Task: estimate the DD-r²SCAN result for W on Hf's site next to interstitial H in monoclinic HfO2 (P21/c) (net spin 2 μB at charge +1 and 1 μB at charge 0, in a metastable form at charge +1) (remark: the carrier changes its orbital on the way; one vibration describes it poorly; the host also self-traps holes; such barriers missed their lab check, and real ones can be far lower).
Answer: classical capture barrier from the configuration-coordinate curves (hole capture at charge 0) 0.34 eV and Marcus capture barrier (hole capture at charge 0) 0.13 eV

Task: estimate the DD-r²SCAN result for a tungsten-on-titanium substitution in rutile titania (M_tot = 0 μ_B at q = +2, M_tot = 1 μ_B at q = +1) (remark: depends on the cell's size; from an extrapolated curve; such barriers missed their lab check, and real ones can be far lower).
Answer: classical capture barrier from the configuration-coordinate curves (electron capture at charge +2) 0.07 eV and Marcus capture barrier (electron capture at charge +2) 0.08 eV

Task: estimate the DD-r²SCAN result for a hafnium-on-lanthanum substitution in hexagonal lanthana (net spin moment: 1 μB for charge 0, 0 μB for charge -1, metastable defect configuration for charge 0) (remark: one charge is never the lowest (negative U); such barriers missed their lab check, and real ones can be far lower).
Answer: classical capture barrier from the configuration-coordinate curves (electron capture at charge 0) 0.00 eV and Marcus capture barrier (electron capture at charge 0) 0.01 eV

Q: What does DFT (r2SCAN) give for a gold-on-indium substitution in bixbyite indium(III) oxide (Ia-3, no. 206) (6-coordinate In site, mean In–O bond length 2.18 Å, spin-only moments 1 μB (charge +1) and 0 μB (charge 0), charge 0 in a higher-lying local minimum) (remark: one charge is never the lowest (negative U); such barriers missed their lab check, and real ones can be far lower)?
A: The classical capture barrier from the configuration-coordinate curves (electron capture at charge +1) is 0.07 eV and the Marcus capture barrier (electron capture at charge +1) is 0.05 eV.

Q: What does DD-r²SCAN give for C on O's site in α-Al2O3 (R-3c) (net spin 0 μB at charge +6 and 1 μB at charge +5, in a metastable form at charge +6) (remark: it has rearranged away from the named sites; one charge is never the lowest (negative U); the same atoms are lower as another defect; an unsure charge correction; such barriers missed their lab check, and real ones can be far lower)?
A: The classical capture barrier from the configuration-coordinate curves (hole capture at charge +5) is 0.05 eV and the Marcus capture barrier (hole capture at charge +5) is 0.04 eV.

Q: What does HISS give for a defect pair of bismuth at a substitutional site and carbon at a substitutional site in diamond-cubic germanium (Fd-3m, no. 227) (M_tot = 0 μ_B at q = +1, M_tot = 1 μ_B at q = 0) (remark: from an extrapolated curve; such barriers missed their lab check, and real ones can be far lower)?
A: The classical capture barrier from the configuration-coordinate curves (electron capture at charge +1) is 0.06 eV, the Marcus capture barrier (electron capture at charge +1) is 0.00 eV, the classical capture barrier from the configuration-coordinate curves (hole capture at charge 0) is 0.00 eV and the Marcus capture barrier (hole capture at charge 0) is 0.02 eV.

Task: estimate the DFT (r2SCAN) result for Al on Si's site next to interstitial C in diamond cubic Si (Fd-3m) (net spin 1 μB at charge 0 and 0 μB at charge -1, in a metastable form at charge -1) (remark: such barriers missed their lab check, and real ones can be far lower).
Answer: classical capture barrier from the configuration-coordinate curves (electron capture at charge 0) 0.01 eV, Marcus capture barrier (electron capture at charge 0) 0.01 eV and Marcus capture barrier (hole capture at charge -1) 1.18 eV

Task: estimate the HISS result for a defect pair of an oxygen-on-carbon substitution and a missing carbon atom in 4H-silicon carbide (h and k C sites, moment 0 μB for q = 0 and 1 μB for q = -1, metastable structure for q = 0) (remark: such barriers missed their lab check, and real ones can be far lower).
Answer: classical capture barrier from the configuration-coordinate curves (electron capture at charge 0) 0.01 eV and Marcus capture barrier (electron capture at charge 0) 0.01 eV

Q: What does DD-r²SCAN give for interstitial carbon in monoclinic zirconium dioxide (net spin moment: 1 μB for charge -1, 0 μB for charge -2, metastable defect configuration for charge -1) (remark: one charge is never the lowest (negative U); the host also self-traps holes; from an extrapolated curve; such barriers missed their lab check, and real ones can be far lower)?
A: The classical capture barrier from the configuration-coordinate curves (hole capture at charge -2) is 1.80 eV.

Q: What does hybrid DFT (HSE06) give for Ag on Mg's site in MgO (Fm-3m) (net spin 1 μB at charge 0 and 0 μB at charge -1) (remark: from an extrapolated curve; such barriers missed their lab check, and real ones can be far lower)?
A: The classical capture barrier from the configuration-coordinate curves (hole capture at charge -1) is 0.46 eV.

Task: estimate the HISS result for Ca on Ga's site next to P on N's site in wurtzite GaN (P63mc) (net spin 0 μB at charge +1 and 1 μB at charge 0, in a metastable form at charge 0) (remark: a lower electronic state was found; the carrier changes its orbital on the way; one vibration describes it poorly; from an extrapolated curve; such barriers missed their lab check, and real ones can be far lower).
Answer: classical capture barrier from the configuration-coordinate curves (electron capture at charge +1) 0.00 eV

Q: What does HISS give for a defect pair of a zinc-on-aluminum substitution and interstitial hydrogen in wurtzite aluminum nitride (M_tot = 1 μ_B at q = +1, M_tot = 0 μ_B at q = 0) (remark: such barriers missed their lab check, and real ones can be far lower)?
A: The classical capture barrier from the configuration-coordinate curves (hole capture at charge 0) is 0.04 eV and the Marcus capture barrier (hole capture at charge 0) is 0.05 eV.

Q: What does DD-r²SCAN give for a defect pair of a magnesium-on-hafnium substitution and interstitial hydrogen in ordered Hf0.5Zr0.5O2 (Pc, no. 7) (M_tot = 1 μ_B at q = -2, M_tot = 0 μ_B at q = -3) (remark: one charge is never the lowest (negative U); a lower electronic state was found; the pair isn't bound at some charges; one vibration describes it poorly; the carrier moves to other atoms on the way, and a lower barrier may exist; the carrier changes its orbital on the way; the host also self-traps holes; such barriers missed their lab check, and real ones can be far lower)?
A: The classical capture barrier from the configuration-coordinate curves (hole capture at charge -3) is 0.68 eV and the Marcus capture barrier (hole capture at charge -3) is 0.07 eV.

Task: estimate the DFT (r2SCAN) result for a defect pair of boron at a substitutional site and a single vacancy in cubic carbon (C) (Fd-3m, no. 227) (M_tot = 2 μ_B at q = -1, M_tot = 1 μ_B at q = -2) (remark: the pair isn't bound at some charges; from an extrapolated curve; such barriers missed their lab check, and real ones can be far lower).
Answer: classical capture barrier from the configuration-coordinate curves (electron capture at charge -1) 0.40 eV

Task: estimate the hybrid DFT (HSE06) result for a platinum-on-titanium substitution in antiferrodistortive STO (M_tot = 0 μ_B at q = 0, M_tot = 1 μ_B at q = -1) (remark: depends on the cell's size; may include a distortion of the host itself; from an extrapolated curve; such barriers missed their lab check, and real ones can be far lower).
Answer: classical capture barrier from the configuration-coordinate curves (electron capture at charge 0) 0.31 eV, Marcus capture barrier (electron capture at charge 0) 0.30 eV and Marcus capture barrier (hole capture at charge -1) 0.65 eV

Task: estimate the HISS result for a defect pair of a tungsten-on-indium substitution and antisite zinc on the gallium sublattice in monoclinic IGZO (InGaZnO4) (P2/m, no. 10) (ordered cation arrangement, at the In site with 6 O nearest neighbours, mean distance 2.19 Å, net magnetization 0 μB in charge state +2 and 1 μB in charge state +1) (remark: such barriers missed their lab check, and real ones can be far lower).
Answer: classical capture barrier from the configuration-coordinate curves (electron capture at charge +2) 0.00 eV, Marcus capture barrier (electron capture at charge +2) 0.00 eV, classical capture barrier from the configuration-coordinate curves (hole capture at charge +1) 1.00 eV and Marcus capture barrier (hole capture at charge +1) 0.41 eV

Q: What does DFT (r2SCAN) give for As on O's site in wurtzite ZnO (P63mc) (net spin 0 μB at charge +3 and 1 μB at charge +2) (remark: it has rearranged away from the named sites; the same atoms are lower as another defect; a lower electronic state was found; one charge is never the lowest (negative U); one vibration describes it poorly; from an extrapolated curve; such barriers missed their lab check, and real ones can be far lower)?
A: The classical capture barrier from the configuration-coordinate curves (electron capture at charge +3) is 0.23 eV, the Marcus capture barrier (electron capture at charge +3) is 0.03 eV and the Marcus capture barrier (hole capture at charge +2) is 0.27 eV.

Task: estimate the DD-r²SCAN result for C on Si's site in beta-Si3N4 (P63/m) (net spin 0 μB at charge 0 and 1 μB at charge -1) (remark: one charge is never the lowest (negative U); the carrier changes its orbital on the way; from an extrapolated curve; such barriers missed their lab check, and real ones can be far lower).
Answer: classical capture barrier from the configuration-coordinate curves (electron capture at charge 0) 0.01 eV

Task: estimate the DD-r²SCAN result for a tin-on-zinc substitution in zinc blende ZnTe (M_tot = 0 μ_B at q = +2, M_tot = 1 μ_B at q = +1) (remark: from an extrapolated curve; such barriers missed their lab check, and real ones can be far lower).
Answer: classical capture barrier from the configuration-coordinate curves (electron capture at charge +2) 1.41 eV

Task: estimate the DD-r²SCAN result for an iron-on-boron substitution in cubic boron arsenide (M_tot = 5 μ_B at q = 0, M_tot = 4 μ_B at q = -1) (remark: the spin is unsure; such barriers missed their lab check, and real ones can be far lower).
Answer: classical capture barrier from the configuration-coordinate curves (hole capture at charge -1) 1.94 eV and Marcus capture barrier (hole capture at charge -1) 2.06 eV

Task: estimate the hybrid DFT (HSE06) result for Al on As's site in zinc-blende AlAs (F-43m) (net spin 2 μB at charge 0 and 1 μB at charge -1) (remark: from an extrapolated curve; such barriers missed their lab check, and real ones can be far lower).
Answer: classical capture barrier from the configuration-coordinate curves (electron capture at charge 0) 0.39 eV and classical capture barrier from the configuration-coordinate curves (hole capture at charge -1) 0.58 eV

Task: estimate the HISS result for an antimony-on-yttrium substitution in cubic yttria (Ia-3, no. 206) (6-coordinate Y site, mean Y–O bond length 2.28 Å, spin-only moments 0 μB (charge 0) and 1 μB (charge -1), charge -1 in a higher-lying local minimum) (remark: one charge is never the lowest (negative U); the carrier changes its orbital on the way; from an extrapolated curve; such barriers missed their lab check, and real ones can be far lower).
Answer: classical capture barrier from the configuration-coordinate curves (electron capture at charge 0) 0.21 eV and Marcus capture barrier (electron capture at charge 0) 0.18 eV

Task: estimate the DD-r²SCAN result for a potassium-on-gallium substitution in beta-gallium(III) oxide (Ga site type: 6 × O at mean 2.00 Å, spin polarization 0 μB at q = 0 and 1 μB at q = -1) (remark: a lower electronic state was found; one charge is never the lowest (negative U); one vibration describes it poorly; from an extrapolated curve; such barriers missed their lab check, and real ones can be far lower).
Answer: classical capture barrier from the configuration-coordinate curves (electron capture at charge 0) 0.12 eV and Marcus capture barrier (electron capture at charge 0) 0.01 eV

Task: estimate the HISS result for C on O's site next to interstitial K in α-quartz SiO2 (P3221) (net spin 2 μB at charge +1 and 1 μB at charge 0, in a metastable form at charge +1) (remark: a lower electronic state was found; one vibration describes it poorly; from an extrapolated curve; such barriers missed their lab check, and real ones can be far lower).
Answer: classical capture barrier from the configuration-coordinate curves (hole capture at charge 0) 0.11 eV

Q: What does hybrid DFT (HSE06) give for a palladium-on-tin substitution in cassiterite (stannic oxide) (M_tot = 1 μ_B at q = +1, M_tot = 0 μ_B at q = 0) (remark: such barriers missed their lab check, and real ones can be far lower)?
A: The classical capture barrier from the configuration-coordinate curves (electron capture at charge +1) is 0.63 eV, the Marcus capture barrier (electron capture at charge +1) is 0.97 eV, the classical capture barrier from the configuration-coordinate curves (hole capture at charge 0) is 0.10 eV and the Marcus capture barrier (hole capture at charge 0) is 0.10 eV.

Task: estimate the DD-r²SCAN result for a nitrogen-on-oxygen substitution in cubic scandia (M_tot = 2 μ_B at q = +3, M_tot = 1 μ_B at q = +2) (remark: one charge is never the lowest (negative U); from an extrapolated curve; such barriers missed their lab check, and real ones can be far lower).
Answer: classical capture barrier from the configuration-coordinate curves (hole capture at charge +2) 0.01 eV

Q: What does DD-r²SCAN give for a defect pair of a copper-on-gallium substitution and interstitial hydrogen in ZB gallium(III) arsenide (M_tot = 1 μ_B at q = 0, M_tot = 0 μ_B at q = -1) (remark: from an extrapolated curve; such barriers missed their lab check, and real ones can be far lower)?
A: The classical capture barrier from the configuration-coordinate curves (hole capture at charge -1) is 0.17 eV.